SiH₄* dissociation to SiH₃* + H* at the (101̄1) surface of ruthenium was studied in r²SCAN+rVV10//rev-vdW-DF2 (remark: not checked against measurements), where its reaction energy at infinite separation of the adsorbed species equals -1.18 eV.
Within optB88-vdW//rev-vdW-DF2, Al(CH₃)₂Br* → Al(CH₃)Br* + CH₃* on Mo(111) (remark: this method puts whole depositions too far uphill) is found to have a reaction energy at infinite separation of the adsorbed species of 0.07 eV.